Computed values

Formula, Space group, Case, experimental value, Functional, Remark, Result
Ca₂SbBr, Fm3̄m, -, -, PBEsol, -, net spin moment 0.00 μB per atom
LuCdO(BO₃), Pnma, -, -, r²SCAN, -, formation enthalpy -2.72 eV atom⁻¹
LaRhP, I4₁md, -, -, r²SCAN, -, net spin moment 0.00 μB per atom
Cs₂SnBr₆, P6₃mc, -, -, r²SCAN+rVV10, -, formation enthalpy -1.45 eV atom⁻¹
Co₄Zn₃Ge₃, I4/mmm, -, -, r²SCAN, -, net spin moment 0.00 μB per atom
maslovite (BiPtTe), -, (110)-oriented surface, -, r²SCAN, -, work function Φ 4.78 eV
"GaN: the GaN(10−10) surface with 1 Ga and 4 H added, structure 77c06a", -, -, -, r²SCAN, -, energy difference ΔE with respect to the starting configuration -1.28 eV
Cs₃As₂Cl₉, R3m, -, -, r²SCAN+rVV10, -, formation enthalpy -1.60 eV atom⁻¹
Na₂SrO₂, P3̄m1, -, -, evGW0 from r²SCAN, -, smallest direct gap from eigenvalue self-consistent GW0 5.48 eV
(101̄0)-oriented wurtzite SiC surface, -, -, "SiC (6H, P63mc): electron affinity 3.8 eV; SiC (phase not stated): ionisation energy 6.5 eV (approximate value)", "G₀W₀@r²SCAN, with the vacuum from r²SCAN", -, "E_vac − E_VBM (G0W0, lowest-energy surface) 6.65 eV; G0W0 electron affinity 3.14 eV"
CoNi2Al3, P-3m1, interstitial H, -, r²SCAN, -, binding energy of a single interstitial H atom -0.75 eV; relaxation volume Ω_rel of an interstitial hydrogen atom 2.8 Å3; change in total cell magnetisation on addition of one hydrogen atom 0.50 μ_B
AcPt2Ge, Cmcm, -, -, LDA, -, formation enthalpy -0.98 eV atom⁻¹
NaAcSiSe₄, Ama2, hydrogen at an interstitial site, -, "the study of a defect (r²SCAN, against HSE06's band edges)", -, mid-gap defect formation energy in the most favourable chemical-potential limit 1.81 eV
Hf3Nb2Ga3, P63/mcm, (11-21) surface, -, r²SCAN, -, surface energy σ 2.32 J m⁻²
Ba₄Sr₁₅O₁₉, P1̄, -, -, r²SCAN, -, net spin moment 0.00 μB per atom
MoNi₂P₃, P3̄m1, -, -, r²SCAN, -, formation enthalpy -0.55 eV atom⁻¹
AcH3, Fm-3m, -, -, r²SCAN+rVV10, -, calculated min. direct gap 1.23 eV
Li–O in Al9Ga27N36, -, -, -, "HSE06 with charge correction, and PBE+U band edges corrected to HSE06", -, defect level above the VBM 1.081 eV; E_PL 2.13 eV
TlBiO₂, I4̄, -, -, HSE06, -, calculated min. direct gap 2.96 eV
LuPt, Cmcm, -, -, PBE, -, volumetric mass density 14.46 g cm⁻³; formation energy with respect to competing phases 12 meV atom⁻¹; cohesive energy (E_coh) 6.11 eV atom⁻¹; density of states at the Fermi level 0.67 per eV per atom
double perovskite Ba₂ErSbO₆, -, -, -, r²SCAN, 4f moments left out, net spin moment 0.00 μB per atom
Ba₂Si₅N₈, Pmn2₁, -, -, r²SCAN, -, volumetric mass density 4.63 g cm⁻³; formation energy with respect to competing phases -18 meV atom⁻¹; cohesive energy (E_coh) 5.75 eV atom⁻¹
Zn₃BeS₄, R3m, -, -, r²SCAN+rVV10, -, volume per atom 18.1 Å³/atom
Na₄MgHgF₈, Immm, -, -, r²SCAN+rVV10, -, volume per atom 14.1 Å³/atom
B2 RhBe, -, -, -, PBE, -, net spin moment 0.00 μB per atom
AlAs grown at 900 °C and anion share 0.1 with Be and Te doping concentrations of 10^17.2 and 10^19.1 cm⁻³, -, -, -, VASP (PBEsol), "in holes, at the solubility limit", base-10 logarithm of the doping limit per cm³ 19.05
"MgZnSeTe on Ga3InPAs3 at +0% strain, cation first", -, -, -, our DFT code (PBE), positive if it keeps its carrier in the second material, valence band offset 0.766 eV; conduction band offset (CBO) 0.0665 eV
(112̄1)-oriented AlB2-type YB₂ surface, -, -, -, PBE, -, surface energy σ 1.93 J m⁻²
CeRhAs, Pnma, -, -, r²SCAN+rVV10, -, volumetric mass density 8.87 g cm⁻³; formation energy with respect to competing phases -37 meV atom⁻¹; cohesive energy (E_coh) 5.65 eV atom⁻¹
δ-LaB₃O₆, -, -, -, r²SCAN, -, calculated E_g 5.03 eV
(001)-oriented ThRu₂SiP surface, P4/mmm, -, -, RPBE, -, RPBE molecular adsorption energy of N₂ -0.46 eV
CeNH, R3̄m, -, -, r²SCAN+rVV10, -, net spin moment 0.00 μB per atom